Computed values

A surface Mg atom (bonded to 5 O, and to Br of the adsorbate; 0.1 Å above the adsorbate-free surface's top heavy atom) beside reacted HBr (split into Br (on Mg) and H (on O)) on clean (100) surface of MgO (surface coverage 0.71 nm⁻²) was studied in r2SCAN+rVV10 (remark: other products may be lower), where its Mg-O bond length (min) equals 2.01 Å, its Mg-O bond length (max) equals 2.33 Å and its r(Mg_surf–Br_ads) equals 2.68 Å.